DFT results

1. α-GaN, complex of a Si atom occupying a Ga lattice site and a Zn atom occupying a Ga lattice site, most stable geometry for each charge state: DFT-HSE06 (remark: not checked against measurements) algebraically smallest eigenvalue of P_ij, the elastic dipole tensor, in the 0 charge state (positive if the crystal expands) -5.4 eV, intermediate eigenvalue of the elastic dipole tensor in charge state 0 (positive for lattice expansion) -5.0 eV, largest principal value of the elastic dipole tensor in charge state 0 (positive for lattice expansion) -4.1 eV
2. 4H-SiC, complex of an As atom occupying a Si lattice site and a Be atom occupying a Si lattice site, most stable geometry for each charge state: DFT-HSE06 (remark: not checked against measurements) lowest eigenvalue of the elastic dipole tensor in charge state -1, with the Fermi level at the VBM (positive for lattice expansion) -0.2 eV, intermediate principal double-force moment of the defect (elastic dipole, positive = expansive), charge -1, Fermi level at the top of the valence band -0.1 eV, largest principal elastic dipole component, q = -1, Fermi level referenced to and set at the VBM (positive sign for lattice dilation) 3.8 eV